{"formula": "Ru(0001), with a quarter layer of O in hcp hollows (2×2)", "case": "surface Ru atom (bonded to O and 9 Ru, and to 2 C of the adsorbate; 0.9 Å below the adsorbate-free surface's top heavy atom) beside the adsorbed product of the step Ru(dmbd)(CO)3 → C9H9O3Ru* + H* (Ru(dmbd)(CO)3 dissociates at a C-H bond of one of the diene's methyls; dmbd = 2,3-dimethylbutadiene), coverage 0.99 per nm²", "xc": "PBEsol ΔSCF on r²SCAN+rVV10 geometries", "remark": "its lab check passed, but had no case like this; the product may have lower forms", "Ru 3d5/2 binding energy (referenced to the Fermi level, calibrated to one measured line) [eV]": 280.19, "XPS chemical shift of Ru 3d5/2 from the substrate component [eV]": 0.19}
{"formula": "bare RuAl (110) substrate", "case": "surface Ru atom (bonded to 6 Al and 4 Ru, and to 3 C and Ru of the adsorbate; 0.4 Å above the adsorbate-free surface's top heavy atom) beside reacted (benzene)(1,3-cyclohexadiene)ruthenium (split into C12H13Ru (on Al and Ru) and H (on Ru)), coverage 1.00 per nm²", "xc": "r²SCAN ΔSCF on r²SCAN+rVV10 geometries", "remark": "its lab check passed, but had no case like this; its calibration, in a metal, may not carry over; other products may be lower", "Ru 3d5/2 binding energy (referenced to the Fermi level, calibrated to one measured line) [eV]": 279.34}